DFT results

Calculations on Pt2Cu3Zn6 (P1) with r2SCAN meta-GGA yield a states at the Fermi level per eV per atom of its element (Pt 5d) of 0.19, a states at the Fermi level per eV per atom of its element (Cu 3d) of 0.071 and a states at the Fermi level per eV per atom of its element (Zn 3d) of 0.007.

Calculations on La6As3Te2Se (C2/m, monoclinic) with r²SCAN+rVV10 yield a states at the Fermi level per eV per atom of its element (Se 4p) of 0.060.

Calculations on Au3Ga2Bi2 (C2/m, monoclinic) with r2SCAN meta-GGA yield a states at the Fermi level per eV per atom of its element (Au 5d) of 0.063, a states at the Fermi level per eV per atom of its element (Ga 4s) of 0.069, a states at the Fermi level per eV per atom of its element (Ga 4p) of 0.22, a states at the Fermi level per eV per atom of its element (Bi 6s) of 0.017 and a states at the Fermi level per eV per atom of its element (Bi 6p) of 0.37.

Calculations on Hf2Rh5Sb (Pbam, orthorhombic) with r2SCAN meta-GGA yield a states at the Fermi level per eV per atom of its element (Hf 5d) of 0.024, a states at the Fermi level per eV per atom of its element (Rh 4d) of 0.077, a states at the Fermi level per eV per atom of its element (Sb 5s) of 0.006 and a states at the Fermi level per eV per atom of its element (Sb 5p) of 0.028.

Calculations on TiCo3Ir2Al2 (P-4m2, tetragonal) with r2SCAN meta-GGA yield a states at the Fermi level per eV per atom of its element (Ti 3d) of 0.28, a states at the Fermi level per eV per atom of its element (Co 3d) of 0.34, a states at the Fermi level per eV per atom of its element (Ir 5d) of 0.19 and a states at the Fermi level per eV per atom of its element (Al 3p) of 0.17.

With r2SCAN meta-GGA, we obtain for Y2NbIr4Ge3 (P-4m2) a states at the Fermi level per eV per atom of its element (Y 4d) of 0.60, a states at the Fermi level per eV per atom of its element (Nb 4d) of 1.35, a states at the Fermi level per eV per atom of its element (Ir 5d) of 0.38, a states at the Fermi level per eV per atom of its element (Ge 4s) of 0.048 and a states at the Fermi level per eV per atom of its element (Ge 4p) of 0.28.

Calculations on Ba4AgTi3O12 (Im-3m, cubic) with r2SCAN meta-GGA yield a states at the Fermi level per eV per atom of its element (Ag 4d) of 0.91, a states at the Fermi level per eV per atom of its element (Ba 5d) of 0.002, a states at the Fermi level per eV per atom of its element (Ti 3d) of 0.086 and a states at the Fermi level per eV per atom of its element (O 2p) of 0.16.

Calculations on Y2Mn4Al3C3 (C2/c) with r2SCAN meta-GGA yield a states at the Fermi level per eV per atom of its element (Y 4d) of 0.46, a states at the Fermi level per eV per atom of its element (Mn 3d) of 0.76, a states at the Fermi level per eV per atom of its element (Al 3p) of 0.23 and a states at the Fermi level per eV per atom of its element (C 2p) of 0.24.

Calculations on SrC (C2/m, monoclinic) with r²SCAN+rVV10 yield a states at the Fermi level per eV per atom of its element (Sr 4d) of 0.68 and a states at the Fermi level per eV per atom of its element (C 2p) of 0.22.

Calculations on Ga4Bi (Imma, orthorhombic) with r2SCAN meta-GGA yield a states at the Fermi level per eV per atom of its element (Ga 4s) of 0.084, a states at the Fermi level per eV per atom of its element (Ga 4p) of 0.22, a states at the Fermi level per eV per atom of its element (Bi 6s) of 0.026 and a states at the Fermi level per eV per atom of its element (Bi 6p) of 0.46.

With r2SCAN meta-GGA, we obtain for Sc4AgP (F-43m, cubic) a states at the Fermi level per eV per atom of its element (Sc 3d) of 1.05, a states at the Fermi level per eV per atom of its element (Ag 4d) of 0.085 and a states at the Fermi level per eV per atom of its element (P 3p) of 0.074.

With r2SCAN meta-GGA, we obtain for Sr3Ir4Ga2 (C2/m, monoclinic) a states at the Fermi level per eV per atom of its element (Sr 4d) of 0.19, a states at the Fermi level per eV per atom of its element (Ir 5d) of 0.52, a states at the Fermi level per eV per atom of its element (Ga 4s) of 0.031 and a states at the Fermi level per eV per atom of its element (Ga 4p) of 0.25.